Simulation summary

| formula | space group | system | method | result |
|---|---|---|---|---|
| Fr4TeO5 | I4, tetragonal | Te-site vanadium, on 1 of 4 sublattice sites | r2SCAN+D3(BJ)-ATM | cell spin magnetic moment 1 Bohr magnetons |
| MnFe2Co2Ni7 | P4/mmm | Al substituting for Fe, 1 in 8 | GGA-PBEsol | lattice constant a 3.479 Å; c 10.59 Å; ⟨d⟩ from the doped site to its 12 NNs 2.487 Å; relative change in volume per atom 0.125 % |
| Ta4ZnGaC2 | P-6m2, hexagonal | (11-20)-oriented surface, 4.6 Å slab | r²SCAN | surface energy σ 2.68 J/m² |
| Cr9Li2Si16 | P1, triclinic | widely separated impurity pair | r2SCAN+rVV10 | cell spin magnetic moment 6 Bohr magnetons; maximum local spin moment 0.932 Bohr magnetons |